FeCoP (space group F-43m), (1 0 0)-oriented surface by r2SCAN => E_vac − EF 4.13 eV
HfVO3 (space group R-3) by HSE06 => maximum local moment m_max 2.23 μB, volume magnetization μ0M 0.00 T, energy of the lowest non-ferromagnetic order relative to the ferromagnetic state -117 meV per magnetic atom
GdHf3Ti8O23F (space group P1) by r2SCAN => density 5.76 g cm⁻³, signed distance to the hull of all other phases (positive above) 36 meV/atom, cohesive energy (E_coh) 7.00 eV atom⁻¹
SrIn2O4 (space group Pnma) by HSE06 => calculated Eg (direct) 3.52 eV; vs experiment: band gap 3.6 eV (tunnel structure)